DFT results

formula  theory  first-electron thermal trap depth below the CBM [eV]  first-electron optical trap depth [eV]  U parameter of the defect centre [eV]  binding energy (BE) [eV]
3-fold coordinated VO with a neighboring Sn atom in HfO₂ for Δμ(O) = −2 eV  Ours   (r²SCAN, Freysoldt)  2.06  3.59  -0.531  0.379